With HISS, we obtain for a Si vacancy with added H near the interface of Si3N4 on Si(001) (3.8 Å into the Si from interface 1) (remark: one site in one model; the passivant doesn't stay bonded at the defect; includes a wider rearrangement of the stack; its rebonding leaves an atom further out short of a bond; the same calculation in HSE06 missed its lab check) a +2/+1 trap level above the silicon valence band edge of 0.01 eV.

With DFT-r2SCAN, we obtain for a regular Si-Si bond near the interface of SiO2 on Si(001) after nitridation of the SiO2, with 2 Cl atoms added (1.2 angstroms inside the silicon from interface 1) (remark: one site in one model; one charge is only metastable; the passivant doesn't stay bonded at the defect; the defect moves or rebonds away from this site; the same calculation in HSE06 missed its lab check) a 0/-2 trap level above the silicon valence band edge of 0.79 eV.

With HISS, we obtain for interstitial O near the interface of Si4O5N2 on Si(001) (2.7 Å into the amorphous Si4O5N2 from interface 1, bonded to 1 N + 1 Si at charge 0, bonded to 2 Si at charge -2) (remark: one site in one model; not converged with the cell's size; the same calculation in HSE06 missed its lab check) a 0/-1 trap level above the silicon valence band edge of 0.63 eV and a -1/-2 trap level above the silicon valence band edge of 0.95 eV.

Calculations on a Si dangling bond (backed by three Si, a centre of the Pb family) with N in place of the Si near the interface of Si2N2O on Si(001) (0.9 Å into the Si from interface 1) with DFT-r2SCAN (remark: one site in one model; the same calculation in HSE06 missed its lab check) yield a 0/-1 trap level above the silicon valence band edge of 0.42 eV.

Calculations on interstitial H near the interface of HfO2/SiO2 on Si(001) (model 2) (0.6 Å into the Si from interface 4, the lower (001) face of Si against SiO2, bonded to 1 O at charge +1, bonded to 1 Hf + 1 Si at charge -1) with DFT-HSE06 (remark: one site in one model; a metastable level; its depth differs with its charge; this method missed its lab check) yield a 0/-1 trap level above the silicon valence band edge of 0.22 eV, a (0/-1) charge transition level below the CBM of Si of 0.91 eV, a 0/-1 trap level above the valence band edge of amorphous HfO2 of 2.96 eV, a (0/-1) charge transition level below the CBM of amorphous HfO2 of 2.60 eV, a 0/-1 trap level above the valence band edge of amorphous SiO2 of 3.93 eV and a (0/-1) charge transition level below the CBM of amorphous SiO2 of 3.54 eV.

Calculations on substitutional Hf_Si near the interface of HfO2 with an Si(001) substrate (1.3 Å into the Si from interface 2, the lower (001) face of Si against HfO2, at a site bonded to 4 Si) with HISS (remark: one site in one model; a metastable level in HSE06; includes a wider rearrangement of the stack; not converged with the cell's size; its depth differs with its charge) yield a +2/+1 trap level above the silicon valence band edge of 1.38 eV.

Calculations on an O vacancy near the interface in ZrO2/SiO2/Si(001) (a-SiO2, 0.1 Å from interface 3, the 2nd SiO2/ZrO2 interface, site with 3 Zr neighbours) with DFT-r2SCAN (remark: one site in one model; the same calculation in HSE06 missed its lab check) yield a +1/0 trap level above the silicon valence band edge of 0.19 eV.